Computed values

Task: estimate the rVV10 result for MnSnSe₄ (P2/m, #10).
Answer: energy of formation -0.33 eV/atom

Q: What does r2SCAN meta-GGA give for Pt at the Au position (PtAu) in CrPd₂Au (P4/mmm, #123) (substituted fraction x = 1/8)?
A: The substitution energy is -0.08 eV.

Q: What does r2SCAN meta-GGA give for Zn at the Nb position (ZnNb) in ferroelectric LiNbO₃ (R3c, #161) (substituted fraction x = 1/8)?
A: The lattice constant a is 5.131 Å, the lattice constant c is 13.96 Å, the mean distance from the doped site to its 6 nearest neighbours is 2.070 Å and the change in volume per atom is 0.514 %.

Q: What does HSE12s give for Ni at the Ir position (NiIr) in a sheet of IrSF (substituted fraction x = 1/12)?
A: The theoretical widest gap near the Fermi level is 2.080 eV, the net spin moment of the cell is 1 μB and the largest spin moment on one atom is 1.616 μB.

Task: estimate the LAK result for Ba₂ZrTaO₆ (Fm3̄m, #225).
Answer: density of states within about 0.4 eV of the Fermi level 0.203 states/eV per atom

Q: What does WC give for Zr₃TiVAg (I4/mmm, #139) (remark: doubtful)?
A: The density of states within about 0.4 eV of the Fermi level is 1.238 states/eV per atom, the spin polarisation near the Fermi level is -6.02 % and the largest spin moment on one atom is 1.184 μB.

Task: estimate the HISS result for Y₃Ag₂Ga (C2/m, #12).
Answer: theoretical band gap 0.00 eV

Q: What does HSE12 give for the (1 1 0) surface plane of Nb₄Mo₃Cr (P4/mmm, #123) (9.0 Å thick film)?
A: The theoretical band gap is 0.00 eV.

Q: What does DFT (PBEsol) give for CrN (I4/m, #87)?
A: The lattice constant a is 7.491 Å, the lattice constant c is 3.067 Å, the density is 5.095 g/cm³, the mean distance to the nearest neighbour is 1.810 Å and the shortest distance between two atoms is 1.810 Å.
In the lab, CrN (cubic, Fm-3m) shows a density of 6.14 g/cm³ (theoretical density).

Q: What does r2SCAN meta-GGA give for Sb substituting for Te (site 3 of 6) in MgCd2Zn3Te6 (Pm) (1 in 12)?
A: The theoretical widest gap near the Fermi level is 1.260 eV and the theoretical gap between filled and empty levels is 0.000 eV.

Task: estimate the DFT (PBEsol) result for Ge at the Sb position (GeSb) (5-fold site) in Sr₂Ir₄SnSb₃ (C222, #21) (substituted fraction x = 1/9).
Answer: density of states within about 0.4 eV of the Fermi level 0.535 states/eV per atom

Q: What does r2SCAN+rVV10 give for the (11-20) surface of CsMnVCl6 (P312) (12.6 Å film)?
A: The electron affinity is 5.52 eV.